Calculated properties

compound & space group & case & functional & result \\
\hline
Al2GeS & I-42d, #122 & -1% isotropic strain within the (110) plane & HSE & computed lowest direct bandgap 2.056 eV; strain energy 2.031 meV/atom; average in-plane stress (tensile positive) -1.493 GPa \\
MgCdSi2P4 & I-4 & +2.4% biaxial strain in the (001) plane, other dimensions held & HISS & minimum optical phonon frequency ω_min at the Γ point (imaginary modes negative) 101.7 1/cm \\